{"compound": "dissociation of adsorbed CHCOH into adsorbed CCOH and H on Ir(100)", "method": "RPBE//rev-vdW-DF2", "remark": "not checked against measurements", "surface reaction energy ΔE, each adsorbate in its own cell [eV]": 0.43}
{"compound": "fragmentation of adsorbed CH2NH2 into CH2 and NH2 adspecies on Si-terminated Mo5Si3(110)", "method": "r2SCAN+rVV10//rev-vdW-DF2", "remark": "not checked against measurements", "surface reaction energy ΔE, each adsorbate in its own cell [eV]": -1.08}
{"compound": "RuAl(110) with 1.0 Cl per nm² on its terrace", "system": "etch step *RuCl3 + *Cl → RuCl4(g) (the Ru is an adatom, and takes Cl from the terrace), A = 1.00 nm² per surface cell", "method": "RPBE//r2SCAN+rVV10", "remark": "not checked against measurements; its electronic state is in doubt; r2SCAN+rVV10's magnetism here may be an artefact", "ΔEr to the lowest-energy adsorbed product found [eV]": -0.40}
{"compound": "bare Pt(111) surface", "system": "reaction F* + BF2* → BF3 (ligand's removal by a reducing agent's fragment; following BF3 → BF2* + F*; the grafted B is bonded to one Pt of the surface), lateral cell area of 1.07 nm²", "method": "rev-vdW-DF2//r2SCAN+rVV10", "remark": "not checked against measurements; its electronic state is in doubt", "net reaction energy to the desorbed, separated products [eV]": -1.12, "ΔE_rxn (adsorbed products, before desorption) [eV]": -1.30, "desorption energy of the gas-phase product [eV]": 0.18}